Y3B2 (space group Cmmm) | r²SCAN | formation energy -0.30 eV per atom
NiAgZnBi2 (space group P4/nmm) | r2SCAN+rVV10 | formation energy 0.05 eV per atom
Y3TiO6 (space group Ia-3) | r2SCAN+U (remark: the magnetic order is undecided) | maximum on-site magnetic moment 0.73 μ_B | net magnetization 0.08 T | energy of the lowest non-ferromagnetic order relative to the ferromagnetic state 0.0 meV per magnetic atom
Fe2AlC (space group P63/mmc) | r²SCAN | maximum on-site magnetic moment 1.61 μ_B | net magnetization 0.00 T | absolute spin polarisation at the Fermi level 0.00 % | energy of the lowest non-ferromagnetic order relative to the ferromagnetic state -57.9 meV per magnetic atom